[DD-r2SCAN] monoclinic ZrO2 in P21/c, Bi on Zr's site, net spin 0 μB at charge +1 and 1 μB at charge 0 (remark: one charge is never the lowest (negative U); the host also self-traps holes; such values missed their lab check): vertical luminescence energy for valence-band hole capture, initial defect charge 0 = 1.41 eV, vertical hole photoionization energy of the defect in charge state +1 = 3.67 eV
[r²SCAN] AlN, tungsten incorporated on the aluminum sublattice (W_Al), total magnetic moment 0 μB for q = +3 and 1 μB for q = +2 (remark: such energies were too low in their lab check): vertical emission energy for radiative capture of an electron by the defect in charge state +3 = 2.97 eV, vertical excitation energy from the defect level to the CBM, initial charge state +2 = 4.49 eV, vertical luminescence energy for valence-band hole capture, initial defect charge +2 = 0.41 eV, vertical hole photoionization energy of the defect in charge state +3 = 1.94 eV
[HSE] 4H-SiC in P6_3mc, aluminum incorporated on the carbon sublattice (Al_C), quasi-cubic C site, spin moment 2 μB in charge state +3 and 1 μB in charge state +2 (remark: the spin is unsure; the same atoms are lower as another defect; such energies were too low in their lab check): vertical emission energy for radiative capture of an electron by the defect in charge state +3 = 2.03 eV, vertical excitation energy from the defect level to the CBM, initial charge state +2 = 2.92 eV, vertical luminescence energy for valence-band hole capture, initial defect charge +2 = 0.22 eV, vertical hole photoionization energy of the defect in charge state +3 = 1.12 eV
[HSE] ordered Hf0.5Zr0.5O2 in Pc, magnesium–hydrogen defect pair (Mg_Hf–H_i), net magnetization 1 μB (q = +2), 0 μB (q = +1), metastable geometry for q = +1 (remark: such energies were too low in their lab check): vertical emission energy for radiative capture of an electron by the defect in charge state +2 = 3.69 eV
[HSE] α-Al2O3 in R-3c, Te on O's site, net spin 1 μB at charge +1 and 0 μB at charge 0 (remark: such energies were too low in their lab check): vertical emission energy for radiative capture of an electron by the defect in charge state +1 = 3.03 eV, vertical excitation energy from the defect level to the CBM, initial charge state 0 = 5.72 eV, vertical luminescence energy for valence-band hole capture, initial defect charge 0 = 2.40 eV, vertical hole photoionization energy of the defect in charge state +1 = 5.08 eV
[HSE] Si, gallium–gallium defect pair (Ga_Si–Ga_Si), total magnetic moment 0 μB for q = 0 and 1 μB for q = -1 (remark: such energies were too low in their lab check): vertical emission energy for radiative capture of an electron by the defect in charge state 0 = 0.25 eV, vertical excitation energy from the defect level to the CBM, initial charge state -1 = 0.83 eV, vertical luminescence energy for valence-band hole capture, initial defect charge -1 = 0.31 eV, vertical hole photoionization energy of the defect in charge state 0 = 0.89 eV
[HSE] monoclinic HfO2, carbon–vacancy defect pair (C_O–Vac_O), O sites with 4 Hf ligands, mean bond length 2.20 Å, and 3 Hf ligands, mean bond length 2.08 Å, net spin moment 1 μB when the charge is -1 and 0 μB when it is -2, metastable geometry at charge -2 (remark: the host also self-traps holes; such energies were too low in their lab check): vertical luminescence energy for valence-band hole capture, initial defect charge -2 = 3.98 eV
[HSE] GaN, aluminum–vacancy defect pair (Al_Ga–Vac_Ga), total magnetic moment 1 μB for q = -2 and 0 μB for q = -3 (remark: such energies were too low in their lab check): vertical emission energy for radiative capture of an electron by the defect in charge state -2 = 0.36 eV, vertical excitation energy from the defect level to the CBM, initial charge state -3 = 1.57 eV, vertical luminescence energy for valence-band hole capture, initial defect charge -3 = 1.64 eV, vertical hole photoionization energy of the defect in charge state -2 = 2.85 eV
[HISS] diamond (C), platinum substitutional (Pt_C), total magnetic moment 0 μB for q = +2 and 1 μB for q = +1 (remark: such values missed their lab check): vertical emission energy for radiative capture of an electron by the defect in charge state +2 = 4.34 eV, vertical excitation energy from the defect level to the CBM, initial charge state +1 = 4.94 eV, vertical luminescence energy for valence-band hole capture, initial defect charge +1 = 1.08 eV, vertical hole photoionization energy of the defect in charge state +2 = 1.68 eV
[HSE] quartz (SiO2) in P3_221, boron interstitial defect (B_i), net magnetization 1 μB (q = +2), 0 μB (q = +1), metastable geometry for q = +1 (remark: one charge is never the lowest (negative U); such energies were too low in their lab check): vertical emission energy for radiative capture of an electron by the defect in charge state +2 = 1.75 eV, vertical excitation energy from the defect level to the CBM, initial charge state +1 = 7.38 eV, vertical luminescence energy for valence-band hole capture, initial defect charge +1 = 0.44 eV, vertical hole photoionization energy of the defect in charge state +2 = 6.07 eV
[HISS] InP, niobium incorporated on the indium sublattice (Nb_In), total magnetic moment 0 μB for q = +2 and 1 μB for q = +1 (remark: such values missed their lab check): vertical emission energy for radiative capture of an electron by the defect in charge state +2 = 1.33 eV, vertical hole photoionization energy of the defect in charge state +2 = 0.40 eV
[r²SCAN] β-Si3N4 in P63/m, Ge on Si's site next to Ge on Si's site, net spin 1 μB at charge -1 and 0 μB at charge -2, in a metastable form at charge -1 (remark: it has rearranged away from the named sites; one charge is never the lowest (negative U); such energies were too low in their lab check): vertical emission energy for radiative capture of an electron by the defect in charge state -1 = 1.02 eV, vertical excitation energy from the defect level to the CBM, initial charge state -2 = 3.53 eV, vertical luminescence energy for valence-band hole capture, initial defect charge -2 = 1.45 eV, vertical hole photoionization energy of the defect in charge state -1 = 3.97 eV
[HISS] GaP, gallium vacancy defect (Vac_Ga), total magnetic moment 1 μB for q = -2 and 0 μB for q = -3 (remark: such values missed their lab check): vertical emission energy for radiative capture of an electron by the defect in charge state -2 = 0.77 eV, vertical excitation energy from the defect level to the CBM, initial charge state -3 = 1.44 eV, vertical luminescence energy for valence-band hole capture, initial defect charge -3 = 1.10 eV, vertical hole photoionization energy of the defect in charge state -2 = 1.77 eV
[HSE] beta-Ga2O3, zirconium–vacancy defect pair (Zr_Ga–Vac_Ga), on the 4-fold O-coordinated Ga site (mean Ga–O 1.84 Å) and the 6-fold O-coordinated Ga site (mean Ga–O 2.00 Å), magnetic moment 1 μB in the -1 charge state and 0 μB in the -2 state, metastable configuration for charges -1 and -2 (remark: one charge is never the lowest (negative U); the host also self-traps holes; such energies were too low in their lab check): vertical luminescence energy for valence-band hole capture, initial defect charge -2 = 0.87 eV, vertical hole photoionization energy of the defect in charge state -1 = 3.39 eV